We ran r2SCAN+rVV10 on C9H8ClN9O6 (space group P-1) and found that its m_e* (15° from [111]) is 3.7 m_e, its m_e* (17° from [01−1]) is 6.2 m_e and its effective mass of electrons at an angle of 24° to the normal of the (100) plane is 33 m_e.
We ran r2SCAN+rVV10 on monoclinic Pb2NaSbBr8 (space group P2/m, #10) and found that its effective mass of electrons is 1.10 m_e.
We ran r2SCAN on tetragonal GaZnPt (space group P4/nmm, #129) and found that its unscreened plasma energy of the conduction electrons is 7.85 eV, its lowest of the three principal unscreened plasma energies is 7.45 eV, its ħω of the lowest plasmon is 14.69 eV, its plasmonic figure of merit −ε′/ε″ at 633 nm is 2.1, its solar absorptance of an opaque sample is 21 % and its daylight transmittance of a 10 nm film is 36 %.
When orthorhombic CrK3H7 (space group Fmm2, #42) is calculated with r2SCAN, the effective mass of electrons is 1.50 m_e.
When orthorhombic Sn2Rh2Hf (space group Pmmn, #59) is calculated with r2SCAN, the optical dielectric constant (real part, 633 nm) is 3.8 and the absorptive part ε_2 of the complex permittivity for 633 nm light is 15.
We ran r2SCAN+rVV10 on Sr2Ca2Bi2Se (space group I4/mmm) and found that its E_f is -1.38 eV per atom.
When cubic Co4MgTb (space group F-43m, #216) is calculated with r2SCAN, the unscreened plasma energy of the conduction electrons is 4.01 eV, the ħω of the lowest plasmon is 14.50 eV, the plasmonic figure of merit −ε′/ε″ at 633 nm is 0.55, the solar absorptance of an opaque sample is 36 %, the daylight transmittance of a 10 nm film is 25 % and the average interband ε₂ between 800 and 2500 nm is 49.
When V2NaO5 (α', Pmn21) is measured, the density is 3.47 g/cm³ (X-ray density from lattice constants). We ran r2SCAN+U on α′-V2NaO5 and found that its ρ is 3.49 g/cm^3.
When tetragonal CuIr2Rh (space group P4mm, #99) is calculated with r2SCAN, the Rh 4d orbital occupancy per atom is 8.3, the barycentre of the filled part of the Rh 4d band referenced to the Fermi energy is -2.87 eV, the Ir 5d orbital occupancy per atom is 7.9, the barycentre of the filled part of the Ir 5d band referenced to the Fermi energy is -3.84 eV, the Cu 3d orbital occupancy per atom is 9.7 and the barycentre of the filled part of the Cu 3d band referenced to the Fermi energy is -2.86 eV.
When SrAg2Te2 (space group Pnma) is calculated with HSE06, the calculated minimum direct energy gap is 1.44 eV, the calculated band gap in the presence of spin-orbit coupling is 1.28 eV and the calculated smallest direct gap including spin–orbit coupling (SOC) is 1.28 eV.
We ran GW (G0W0@r2SCAN) on monoclinic Ag2B2Se3S (space group C2, #5) and found that its calculated minimum direct energy gap is 2.78 eV, its VBM quasiparticle weight Z is 0.78, its quasi-particle pole strength at the conduction band bottom is 0.81, its calculated band gap in the presence of spin-orbit coupling is 2.75 eV and its calculated smallest direct gap including spin–orbit coupling (SOC) is 2.75 eV.
When triclinic C7H8ClNO6 (space group P-1, #2) is calculated with HSE06, the calculated E_gap is 4.61 eV.
We ran r2SCAN on monoclinic ThCaSi2O7 (space group C2, #5) and found that its shortest Si–O bond length is 1.62 Å, its shortest Th–O bond length is 2.30 Å and its shortest Ca–O bond length is 2.34 Å.
When rhombohedral Hf3N2 (space group R-3c, #167) is calculated with HSE06, the calculated E_gap is 0.00 eV.
We ran r2SCAN on orthorhombic RuMgY2 (space group Pnma, #62) and found that its zz component of the Y electric-field-gradient tensor in its principal axis system is -5.94 ×10²¹ V/m², its asymmetry parameter of the electric field gradient at Y is 0.76, its zz component of the Mg electric-field-gradient tensor in its principal axis system is 1.29 ×10²¹ V/m², its asymmetry parameter of the electric field gradient at Mg is 0.46, its unsigned quadrupole coupling constant (QCC) of Mg is 6.19 MHz and its position of the highest-frequency peak in the magnesium NQR spectrum is 1.79 MHz.
When tetragonal ReCs2ClF5 (space group I4mm, #107) is calculated with r2SCAN, the Cs 5p orbital occupancy per atom is 6.0, the barycentre of the filled part of the Cs 5p band referenced to the valence band edge E_v is -7.73 eV, the Re 5d orbital occupancy per atom is 4.5, the barycentre of the filled part of the Re 5d band referenced to the valence band edge E_v is -3.41 eV, the Cl 3p orbital occupancy per atom is 5.5 and the barycentre of the filled part of the Cl 3p band referenced to the valence band edge E_v is -3.24 eV.
We ran r2SCAN on tetragonal Ru4FeTi3 (space group P4/mmm, #123) and found that its colour parameter L* is 81, its colour parameter a* is 0.00, its colour coordinate b* is -1 and its CIELAB chroma is 1.
We ran r2SCAN shifted to the HSE06 gap on double perovskite TiCa2SiO6 and found that its energy at which direct absorption first reaches 10 per micrometre is 4.83 eV, its optical absorption coefficient for vertical transitions at a wavelength of 589 nm is 0.00 per μm and its ideal solar cell efficiency η (thickness L = 0.5 μm, direct absorption) is 0.0 %.
We ran r2SCAN+rVV10 on monoclinic HgAgTl2Cl6 (space group C2/m, #12) and found that its magnetic moment is 0.00 μB per atom.
We ran r2SCAN on tetragonal Al2Nb2Ti (space group P4/mbm, #127) and found that its shear elastic modulus is 103 GPa, its modulus of elasticity in tension is 251 GPa, its transverse contraction ratio is 0.22, its ρ is 5.62 g/cm^3, its incompressibility K is 150 GPa and its universal elastic anisotropy index is 0.43.
When monoclinic MnNi2Te3 (space group P21/m, #11) is calculated with r2SCAN+rVV10, the C46 is 2.8 GPa.
We ran r2SCAN on orthorhombic ZnRhCoY2 (space group Imm2, #44) and found that its (ρλ)_max (worst transport axis) is 30.4 ×10⁻¹⁶ Ω m².
We ran r2SCAN on tetragonal InAu9Ag2 (space group P4/mmm, #123) and found that its E_f is -0.08 eV per atom.
We ran r2SCAN+rVV10 on monoclinic C8H6CuN8 (space group C2/c, #15) and found that its zz component of the Cu electric-field-gradient tensor in its principal axis system is -12.5 ×10²¹ V/m², its asymmetry parameter of the electric field gradient at Cu is 0.31, its unsigned quadrupole coupling constant (QCC) of Cu is 66.5 MHz and its position of the highest-frequency peak in the copper NQR spectrum is 33.8 MHz.
When orthorhombic Zn3Pd2Ti3 (space group Immm, #71) is calculated with r2SCAN, the plasma energy is 1.89 eV, the Fermi velocity v_F (rms) is 2.26 ×10⁵ m/s, the figure of merit ρ_0λ is 34.5 ×10⁻¹⁶ Ω m², the minimum plasma frequency is 1.51 eV, the plasma frequency along the direction where it is highest is 2.32 eV and the resistivity × MFP along the best axis is 24.1 ×10⁻¹⁶ Ω m².
We ran r2SCAN on LaAgAu2 (space group Pmmn) and found that its V/N is 22.7 Å3/atom.
When trigonal Co2Fe7 (space group P-3m1, #164) is calculated with r2SCAN + SOC, the Co orbital moment for magnetization along the c axis is 0.067 μ_B and the orbital moment per Co atom (M ∥ a) is 0.066 μ_B.
When monoclinic EuBr3·6H2O (space group P2/c, #13) is calculated with r2SCAN+rVV10, the E_f is -1.24 eV per atom.
We ran r2SCAN on orthorhombic Rh2B (space group Fdd2, #43) and found that its V/N is 11.8 Å3/atom.
When monoclinic Ti2TlBr6 (space group C2/m, #12) is calculated with r2SCAN + SOC, the orbital moment per Ti atom for M ∥ [−0.71 0 1] is -0.020 μ_B and the Ti orbital moment for magnetization along the b axis is -0.020 μ_B.
When monoclinic Zn4La3Ge4 (space group C2/m, #12) is calculated with r2SCAN, the partial DOS of La 5d states at E_F per eV and La atom is 0.54, the partial DOS of La 4f states at E_F per eV and La atom is 0.063, the partial DOS of Zn 3d states at E_F per eV and Zn atom is 0.008, the partial DOS of Ge 4s states at E_F per eV and Ge atom is 0.012 and the partial DOS of Ge 4p states at E_F per eV and Ge atom is 0.14.
We ran r2SCAN+U+rVV10 on monoclinic VPbCsBr6 (space group C2, #5) and found that its N_V (300 K) is 1.5e+20 per cm³, its separation of the two highest valence bands in the VBM spin channel is 0.35 eV and its ΔE to VB top of opposite spin is 0.38 eV.